Calculations on Ar diffusing interstitially in AlTiN2 in I41/amd, No. 141 (at rest Ar takes a site of N and pushes that atom out) with r²SCAN (remark: not checked against measurements; the small cell strains the interstitial, raising its energy; the small cell strains the saddle, raising its energy) yield a migration barrier for diffusion in three dimensions (without zero-point energy) of 2.51 eV and a migration barrier for diffusion in three dimensions (with zero-point energy) of 2.50 eV.